{"formula": "(0001)-oriented Ag surface", "sg": "No. 166", "case": "thickness t = 4.7 Å", "xc": "vdW-DF-cx", "remark": "doubtful: it includes the strain energy of another functional's geometry", "γ_surf [J m-2]": 1.15, "measured": "Ag (Fm-3m): mean surface energy = 1.14 J/m²"}
{"formula": "Ni2Ga3", "sg": "P-3m1", "case": "(0001) surface, 9.8 Å film", "xc": "PBE", "γ_surf [J m-2]": 1.34}
{"formula": "GeSiO4", "sg": "Cmmm", "case": "(100) surface, 15.2 Å film", "xc": "PBEsol+D3", "remark": "doubtful: it includes the strain energy of another functional's geometry", "γ_surf [J m-2]": 1.61}
{"formula": "(110)-oriented RuNiAl2 surface", "sg": "No. 123", "case": "thickness t = 6.3 Å", "xc": "LDA", "remark": "doubtful: it includes the strain energy of another functional's geometry", "γ_surf [J m-2]": 2.29}
{"formula": "MnP-type WP", "sg": "Pnma", "case": "(100) surface, 8.5 Å film", "xc": "r2SCAN", "remark": "doubtful: it includes the strain energy of another functional's geometry", "γ_surf [J m-2]": 2.40}
{"formula": "(110)-oriented RhCo4 surface", "sg": "No. 87", "case": "thickness t = 7.9 Å", "xc": "PET-OMat-S (machine-learned potential)", "γ_surf [J m-2]": 2.54}
{"formula": "InGa2AlP4", "sg": "Cm", "case": "(010) surface, 5.9 Å film", "xc": "PET-OMat-S (machine-learned potential)", "γ_surf [J m-2]": 0.67}
{"formula": "(010)-oriented CoFe surface", "sg": "No. 11", "case": "thickness t = 6.0 Å", "xc": "PBE", "γ_surf [J m-2]": 2.32}
{"formula": "RuCu2Al6", "sg": "P-3m1", "case": "(10-10) surface, 3.5 Å film", "xc": "PET-MAD-S 1.6 (machine-learned potential)", "γ_surf [J m-2]": 1.66}
{"formula": "(010)-oriented ordered Ga0.5Al0.5As surface", "sg": "No. 26", "case": "thickness t = 13.8 Å", "xc": "PBE", "remark": "doubtful: it includes the strain energy of another functional's geometry", "γ_surf [J m-2]": 0.65}
{"formula": "B2NP", "sg": "P3m1", "case": "(11-20) surface, 8.6 Å film", "xc": "SCAN", "remark": "doubtful: it includes the strain energy of another functional's geometry", "γ_surf [J m-2]": -0.07}
{"formula": "(110)-oriented KHg2 surface", "sg": "No. 74", "case": "thickness t = 10.8 Å", "xc": "r2SCAN", "γ_surf [J m-2]": 0.31}